Simulation summary

InGeP (No. 8) / optB88-vdW (remark: doubtful: it includes the strain energy of another functional's geometry) / heat of formation: 0.2 eV atom⁻¹
Li$_2$AlIrO$_4$ (No. 10) / DFT-PBEsol / heat of formation: -1.9 eV atom⁻¹
InGa$_2$Sn (No. 225) / DFT-PBEsol / heat of formation: 0.0 eV atom⁻¹
Cs$_2$KZrOBr$_5$ (No. 107) / SevenNet-l3i5 (machine-learned potential) / heat of formation: -1.9 eV atom⁻¹
Zr$_2$GeC (No. 166) / DFT-PBEsol / heat of formation: -0.9 eV atom⁻¹
RbKBaSnI$_6$ (No. 146) / SG4 (remark: doubtful: it includes the strain energy of another functional's geometry) / heat of formation: -1.3 eV atom⁻¹
LuPtP (P-6m2) / r²SCAN+SOC / heat of formation: -1.4 eV atom⁻¹
MgAgSn (No. 216) / AM05+SOC / heat of formation: -0.2 eV atom⁻¹
CuHg$_3$Al$_8$ (No. 221) / DFT-HSE06 / heat of formation: 0.0 eV atom⁻¹
Ba$_4$In$_2$AlGaO$_{10}$ (No. 44) / DFT-r2SCAN / heat of formation: -2.6 eV atom⁻¹
Ba$_3$Pd$_3$Zn$_3$GaSi$_2$ (No. 8) / DFT-PBEsol / heat of formation: -0.5 eV atom⁻¹
Li$_6$PO$_5$Cl (No. 216) / BLYP (remark: doubtful: it includes the strain energy of another functional's geometry) / heat of formation: -2.3 eV atom⁻¹
Mo$_4$Rh (No. 166) / r²SCAN+SOC / heat of formation: 0.1 eV atom⁻¹
CsKCd$_2$OSe$_2$ (No. 8) / DFT-r2SCAN / heat of formation: -1.2 eV atom⁻¹
Lu$_3$Zr (No. 221) / rSCAN (remark: doubtful: it includes the strain energy of another functional's geometry) / heat of formation: 0.1 eV atom⁻¹
MgZnHgCl$_6$ (No. 8) / HSE06+D3(BJ) / heat of formation: -1.4 eV atom⁻¹
KAuS$_2$ (No. 127) / DFT-PBEsol / heat of formation: -0.6 eV atom⁻¹
Hf3PtSe6Te2 (P2/m) / HSE06+D3(BJ) / heat of formation: -1.2 eV atom⁻¹
Tl2PtBr5Cl (I4mm) / SCAN+rVV10 / heat of formation: -0.9 eV atom⁻¹
fergusonite lanthanum niobate (No. 15) / MACE-MPA-0 (machine-learned potential) / heat of formation: -3.3 eV atom⁻¹
CaSn$_2$Bi (No. 123) / DFT-PBEsol / heat of formation: -0.4 eV atom⁻¹
Cs$_2$NaRhI$_4$Br$_2$ (No. 12) / DFT-PBEsol / heat of formation: -1.2 eV atom⁻¹
SrZn$_2$GeSi (No. 107) / MS-PBEl (remark: doubtful: it includes the strain energy of another functional's geometry) / heat of formation: -0.3 eV atom⁻¹
Au$_5$InAl$_4$ (No. 123) / DFT-HSE06 / heat of formation: -0.2 eV atom⁻¹
Y3Pt2NiGa3 (P-62m) / DFT-PBEsol / heat of formation: -1.0 eV atom⁻¹
HgZn$_2$SeTe$_2$ (No. 44) / rSCAN (remark: doubtful: it includes the strain energy of another functional's geometry) / heat of formation: -0.5 eV atom⁻¹
M'-lutetium tantalate / WC (remark: doubtful: it includes the strain energy of another functional's geometry) / heat of formation: -3.3 eV atom⁻¹
BaCuF$_4$ (No. 127) / DFT-PBEsol / heat of formation: -2.7 eV atom⁻¹
CdZn5SSe5 (Pm) / MACE-MPA-0+D3(BJ) (machine-learned potential) / heat of formation: -0.7 eV atom⁻¹
MgCdZn$_4$O$_6$ (No. 156) / r²SCAN+D3(BJ) / heat of formation: -1.7 eV atom⁻¹
Cr$_2$Ge$_2$STe$_3$ (No. 160) / DFT-PBEsol / heat of formation: 0.0 eV atom⁻¹
La$_3$Zn$_3$Si$_2$Ge (No. 155) / r²SCAN+SOC / heat of formation: -0.7 eV atom⁻¹